Calculated properties

B at an Mo site in a-Mo2C, mean across local environments, one per site / RPBE on r2SCAN geometries (remark: not checked against measurements; a learned potential made the glass; some hops differ from the host atom's; only 2 sites gave a value; sites were chosen for an easy hop of the host's atom) / vacancy binding energy, E_b, with a neighbouring Mo vacancy (positive if attractive) 0.15 eV / relative activation energy for vacancy hopping vs Mo (barrier difference less binding) 0.20 eV